Calculated properties

When a surface O atom (bonded to 2 Si; 1.5 Å below the surface's top heavy atom; one of 7 alike) of α-quartz SiO2(0001) with 9.7 geminal silanols per nm² is calculated with r2SCAN+rVV10, the internuclear distance of the oxygen-silicon bond is 1.62 angstrom.